DFT results

- non-crystalline InGaZnO4, In atom (bonded to 5 O at 2.07 to 2.34 Å), defect-free, quenched sample 8: r²SCAN (remark: such values missed their lab check, which had only other elements; a learned potential made the glass) indium-115 quadrupolar coupling C_Q 256 MHz, electric field gradient asymmetry parameter 0.21